Calculated properties

According to DFT (r2SCAN), an interstitial hydrogen atom (H_i) in Al1 Ir1 in Pm-3m, no. 221 (at 1 bar H2, assuming no compound formation) (remark: not checked against measurements; the real crystal is probably full of vacancies, unlike this ideal one) has a log10 of the solubility in H atoms per host atom (100 °C) of -26.4, a log10 of the solubility in H atoms per host atom (400 °C) of -16.1 and a log10 of the solubility in H atoms per host atom (800 °C) of -11.3.
According to PBEsol on rescaled r2SCAN geometries, interstitial H in Ir in Fm-3m (under 1 bar of H2, if no compound forms) has a log10 of the solubility in H atoms per host atom (100 °C) of -13.5, a log10 of the solubility in H atoms per host atom (400 °C) of -8.7 and a log10 of the solubility in H atoms per host atom (800 °C) of -6.4.